Simulation summary

HSE06 gives cubic perovskite potassium nickel trifluoride a ΔE_f of -2.70 eV/atom.
PBE gives hexagonal HfFe6Ge6 in P6/mmm a ΔE_f of -0.24 eV/atom.
r2SCANh predicts that tetragonal lanthanum copper oxysulfide in P4/nmm has a ΔE_f of -2.33 eV/atom.
r2SCAN+rVV10 predicts that tetragonal CsZn4P3 in P4/mmm has a ΔE_f of -0.41 eV/atom.
r2SCAN+U gives LiFeF4 in I41md a ΔE_f of -2.82 eV/atom.
r2SCAN gives cubic Na2HgTe in Fm-3m a ΔE_f of -0.78 eV/atom.
r2SCAN+rVV10 predicts that hexagonal RbNb3S6 in P-62m has a ΔE_f of -1.40 eV/atom.
r2SCAN+rVV10 predicts that cubic Cs2LaIO6 in Fm-3m has a ΔE_f of -1.86 eV/atom.
r2SCAN+rVV10 gives orthorhombic MnCrTe2I in Pnma a ΔE_f of -0.55 eV/atom.
r2SCAN gives TaNi3 in Cmcm a ΔE_f of -0.34 eV/atom.
r2SCAN gives monoclinic TlYI4 in P21/c a ΔE_f of -1.34 eV/atom.
r2SCAN predicts that ZrMnPd2 in Fm-3m has a ΔE_f of -0.57 eV/atom.